DFT results

Within hybrid DFT (HSE06), zinc aluminate spinel (Fd$\bar{3}$m) (temperature: 300) is found to have a c-axis κ$_l$ at T = 300 K obtained by solving the BTE at the HSE06 level of 29.38 W/m-K. As measured, ZnAl2O4 (Fd-3m) has a thermal conductivity of 27.3 W/(m K) (ceramic, 97.0% dense, xenon flash). Within DFT (r2SCAN), BaLaO$_6$ScZr (Pc) is found to have a modulus of rigidity (G) of 85 GPa and a Young's modulus E of 216 GPa. Within r2SCAN+rVV10, the (011) oxygen difluoride surface (Aea2) is found to have a specific surface energy of 0.10 J/m². Within r2SCAN with the coupling to phonons, Mo$_2$SiTc (P4$_2$/mmc) (spin-orbit: if heavy) is found to have a Sommerfeld coefficient γ (r2SCAN, SOC-corrected where applicable) of 8.47 mJ/(mol K²). Within DFT (r2SCAN), K$_6$O$_8$Xe (P$\bar{1}$) is found to have a magnetic moment per atom of 0.00 μB per atom. Within r2SCAN+rVV10, Bi$_2$Ga$_2$KNaSb$_6$ (Pmn2$_1$) is found to have an incompressibility of 26 GPa. Within r2SCAN+rVV10, Hf$_3$O$_2$S$_4$ (C2/m) is found to have a ρ$_{calc}$ of 6.78 g/cm³, a decomposition energy (negative if stable) of 73 meV/atom and a cohesive energy E$_c$ of 6.66 eV/atom. Within r2SCAN, on the structure from HSEsol, KCuSn2Te3 (P63mc) is found to have an ε$_∞$ (r2SCAN) of 14.20. Mn2GaGe2N5 (C222) was studied in DFT (r2SCAN), where its magnetic moment per atom equals 0.00 μB per atom. Ba(IO3)2·H2O (P-1) was studied in r2SCAN+rVV10, where its magnetic moment per atom equals 0.00 μB per atom. Bi$_2$Hg$_3$O$_6$ (R$\bar{3}$c) was studied in r2SCAN+rVV10, where its magnetic moment per atom equals 0.00 μB per atom. NaS$_3$Y$_2$ (P6$_3$/mmc) was studied in r2SCAN, from the Fermi surface, where its average Drude plasma frequency equals 3.25 eV.